SiO$_2$(101) (α-cristobalite, 4.9 single silanols/nm²), band of the torsion of OH bonded to Si (mixed with the antisymmetric Si-O stretch of O bonded to two Si; one mode per cell) at the reacting site after the step O-H* + SiMe3(NC4H8) → O-SiMe2(NC4H8)* + CH4, cell covering 1.6 square nanometres; r2SCAN+rVV10 (remark: such values missed their lab check in r2SCAN+rVV10; the product may have lower forms); wave number (harmonic) 1116 1/cm
GaN (gallium nitride), substitutional Zn impurity at the Ga site complexed with a substitutional Si impurity at the Ga site (ZnGa–SiGa), charge 0, C1 symmetry, local vibrational mode: the 6th highest of 8, in a phonon gap; r2SCAN meta-GGA (remark: its lab check passed, but had no case like this); wave number within the harmonic approximation 404 1/cm; harmonic wavenumber for ²⁸Si → ³⁰Si isotopic substitution at the Si atom of the defect 398 1/cm
A-lanthanum oxide, substitutional N impurity at the O site complexed with a substitutional Hf impurity at the La site (NO–HfLa), charge 0, at a 4-fold site of O, C3v symmetry, local vibrational mode: the 3rd highest of 3, mostly of atoms other than the defect's N, 2-fold degenerate; RPBE at r2SCAN's lattice (remark: its lab check passed, but had no case like this; may lie within the host's longitudinal optical band); wave number within the harmonic approximation 553 1/cm
a-Si$_3$N$_4$ surface (4.3 NH$_2$ nm⁻², 4.3 NH nm⁻²), band of the antisymmetric N-H stretch of NH2 bonded to Si (the higher in wavenumber of 2 such; one mode per cell) at the reacting site before the step N-H* + Hf(NMe2)4 → N-Hf(NMe2)3* + HNMe2, cell covering 1.2 square nanometres; rev-vdW-DF2 (remark: such values missed their lab check in r2SCAN+rVV10; one small patch, and a learned potential made the glass); wave number (harmonic) 3500 1/cm
diamond-cubic Ge [Fd-3m], Bi on Ge's site next to P on Ge's site, at the measured lattice, charge 0, C3v symmetry, local vibrational mode: the only one, 2-fold degenerate; HSE06 hybrid DFT; ω$_{harm}$ (64-site cell, 1 k-point) 376 1/cm
OH/4H-SiC(0001) (1 ML, Si on-top sites), band of the symmetric Mo-O stretch of O bonded to Mo (one mode per cell) at the reacting site after the step O-H* + MoO2Cl2 → O-MoO2Cl* + HCl, cell covering 1.0 square nanometres; r2SCAN+rVV10 (remark: an idealized termination; the product may have lower forms); wave number (harmonic) 1025 1/cm; vibrational wavenumber in the harmonic approximation with hydrogen exchanged for deuterium 1026 1/cm
clean (110) surface of molybdenum, band of the symmetric Si-C stretch of CH3 bonded to Mo and Si (one mode per cell) at the reacting site before the step F* + SiMe3* → SiMe3F (earlier: SiMe3F dissociates at its bond to F), cell covering 1.1 square nanometres; rev-vdW-DF2 (remark: such values missed their lab check in r2SCAN+rVV10); wave number (harmonic) 573 1/cm
InP (indium phosphide), P on the In site complexed with P on the In site (PIn–PIn), charge 0, C1 symmetry, local vibrational mode: the 4th highest of 15 found about its light atoms; r2SCAN meta-GGA (remark: further local modes may be missing); wave number within the harmonic approximation 370 1/cm
aminated monoclinic HfO$_2$(001) bearing 3.8 μ-NH$_2$ and 3.8 μ-OH per nm², band of the Hf-N stretch of NH bonded to three Hf (mixed with the antisymmetric Hf-O stretch of O bonded to three Hf; skeletal bend at Hf bonded to N and five O; the lower in wavenumber of 2 such; one mode per cell) at the reacting site after the step N-H* + HfCl4 → N-HfCl3* + HCl, cell covering 1.1 square nanometres; rev-vdW-DF2 (remark: such values missed their lab check in r2SCAN+rVV10; the product may have lower forms; less sure, as it couples to atoms that were held); wave number (harmonic) 547 1/cm
Si(100)-(2×1) with 0.5 ML NH$_2$ and 0.5 ML H (one of each on every dimer, NH$_2$ all on one side of the row), band of the Si-N stretch of NH bonded to Mo and Si (mixed with the Mo-N stretch of NH bonded to Mo and Si; the higher in wavenumber of 2 such; one mode per cell) at the reacting site after the step N-H* + MoO2Cl2 → N-MoO2Cl* + HCl, cell covering 1.2 square nanometres; DFT (PBEsol) (remark: the product may have lower forms); wave number (harmonic) 848 1/cm
clean Si0.5Ge0.5(001)-2×1, band of the rock of CH3 bonded to Si (mixed with the wag of SiH2 bonded to C and Si; 2 modes per cell) at the reacting site after the step SiH3CH3(g) → SiH2CH3* + H* (at the two atoms of one dimer (bare Si and bare Si)), 2.5 nm² cell; r2SCAN+rVV10 (remark: the product may have lower forms); intensity-weighted ⟨ν̃_harm⟩ 873 1/cm; vibrational wavenumber in the harmonic approximation with hydrogen exchanged for deuterium 679 1/cm
amorphous InGaZnO$_4$ with 6.9 OH/nm², band of the bend of OH bonded to Ga (one mode per cell) at the reacting site after the step O-H* + Si(OEt)4 → O-Si(OEt)3* + EtOH, cell covering 1.2 square nanometres; r2SCAN+rVV10 (remark: such values missed their lab check in r2SCAN+rVV10; one small patch, and a learned potential made the glass; the product may have lower forms); wave number (harmonic) 985 1/cm; vibrational wavenumber in the harmonic approximation with hydrogen exchanged for deuterium 714 1/cm
Ru(0001), with a quarter layer of O in hcp hollows (2×2), band of the symmetric C-H stretch of CH3 bonded to Pt (2 modes per cell) at the reacting site after the step Pt(MeCp)Me3 → Pt(MeCp)Me2* + Me*, 1.0 nm² cell; DFT (PBEsol) (remark: such values missed their lab check in r2SCAN+rVV10; the product may have lower forms); intensity-weighted ⟨ν̃_harm⟩ 2915 1/cm
α-alumina, O vacancy complexed with a substitutional C impurity at the O site (VO–CO), charge -1, C1 symmetry, local vibrational mode: the 2nd highest of 2; HSE06 at r2SCAN's lattice (remark: its lab check passed, but had no case like this; may lie within the host's longitudinal optical band); wave number within the harmonic approximation 912 1/cm
AlN (aluminum nitride), substitutional Si impurity at the Al site complexed with a substitutional B impurity at the Al site (SiAl–BAl), charge 0, C1 symmetry, local vibrational mode: the highest of 3, mainly a stretch of N-Si; PBEsol at r2SCAN's lattice; wave number within the harmonic approximation 947 1/cm